Computed values

| formula | system | functional | remark | result |
|---|---|---|---|---|
| chd adsorbed on Rh(111) precovered with 1.9 (Cp) per nm² | 1.57 nm² cell, chd: 1,3-cyclohexadiene | optB88-vdW//rev-vdW-DF2 | the same calculation in rev-vdW-DF2 missed its lab check on clean surfaces | adsorption energy, with more negative values meaning stronger binding -2.10 eV |
| hexagonal BN | aluminum substitutional on boron complexed with a boron-on-nitrogen antisite, at the measured lattice, charge +1, spin 1/2, about Cs symmetry, nucleus: Al with 3 N at 1.77 to 1.99 Å, part of the defect, 2.19 Å from the atom with the most spin | HSE06 | the isotropic part lacks core polarization | aluminum-27 A-tensor principal value closest to zero 143 MHz; intermediate-magnitude principal value of the ²⁷Al hyperfine tensor 144 MHz; principal ²⁷Al hyperfine coupling of largest magnitude 194 MHz |
| added Y atom in a-Pd80Si20 | seeded in the largest open-volume sites and relaxed, site-averaged | r2SCAN | this method missed its lab check; a learned potential made the glass; single hops understate the barrier to diffusion | smallest single-jump activation barrier 0.93 eV |
| P(CH3)3 adsorbate on Al/Cu-terminated η2-CuAl(001) slab (axes b < c < a) | - | rev-vdW-DF2 | - | change in zero-point energy upon adsorption 0.04 eV; q_Bader(ads) -0.10 e; adsorption-induced work function shift Δφ for a surface area of 1.23 nm² per adsorbate -0.97 eV; highest-frequency harmonic mode of the adsorbate 3029 cm-1 |